DFT results

ordered PbSnS₁.₅Te₀.₅ (Cm, #8) / PBEsol / strong optical absorption onset E_onset at 10 μm⁻¹ 0.870 eV / reflectance R at λ = 589 nm 59.24 % / 589 nm refractive index 5.253 / Im(ñ) at 589 nm 3.529 / 193 nm refractive index 1.110 / Im(ñ) at 193 nm 1.735
SrSbAsO₆ (P312, #149), [1-100], [0001] shear strain component = +3% / DD-RSH-CAM / strong optical absorption onset E_onset at 10 μm⁻¹ 7.562 eV / reflectance R at λ = 589 nm 6.651 % / 589 nm refractive index 1.695 / Im(ñ) at 589 nm 0.000 / 193 nm refractive index 1.883 / Im(ñ) at 193 nm 0.000
SnAg₂BaSSe₃ (Cm, #8) / r2SCAN / strong optical absorption onset E_onset at 10 μm⁻¹ 1.991 eV / reflectance R at λ = 589 nm 27.82 % / 589 nm refractive index 3.097 / Im(ñ) at 589 nm 0.613 / 193 nm refractive index 2.039 / Im(ñ) at 193 nm 1.782
BiAsO4 (I41/amd), on the lattice of BiTaO4 / r2SCAN / strong optical absorption onset E_onset at 10 μm⁻¹ 3.666 eV / reflectance R at λ = 589 nm 15.05 % / 589 nm refractive index 2.267 / Im(ñ) at 589 nm 0.000 / 193 nm refractive index 1.863 / Im(ñ) at 193 nm 1.066; vs expt.: unstrained BiAsO4 (tetrarooseveltite, scheelite type, I41/a): refractive index = 2.2 (at 589 nm, mean index)